{"formula": "clean In0.5Ga0.5As(110) slab", "case": "etch step *GaBr2 + Br2(g) → *GaBr2-Br + Br (on 1 As), where Br is shared with In (Br2 splitting its Br-Br bond; once the site has reacted with 2 Br2), 1.46 nm² cell", "xc": "r²SCAN+rVV10", "remark": "the alloy is an ordered stand-in; the reference surface relaxed to a lower form; the saddle covers only a later part of the step", "Ga-Br separation at the saddle point (bond formed in the reaction) [angstrom]": 3.10, "Br-Br interatomic distance at the saddle point, a bond the reaction breaks [angstrom]": 3.59, "lower bound on the magnitude of the transition-state imaginary frequency [cm⁻¹]": 81}